Formula; Case; Functional; Remark; Smallest-magnitude principal value of the ²⁵Mg hyperfine tensor [MHz]; ²⁵Mg A-tensor eigenvalue ranked second by absolute value [MHz]; ²⁵Mg principal hyperfine coupling constant of largest magnitude [MHz]
rock salt MgO; N_{O}-Na_{Mg} complex, charge -1, spin 1/2, about C4v symmetry, nucleus: Mg with 5 O at 2.05 to 2.11 Å and 1 N at 2.10 Å, 2.1 Å from the atom with the most spin; HSE06; the isotropic part lacks core polarization; -10.2; -10.2; -18.2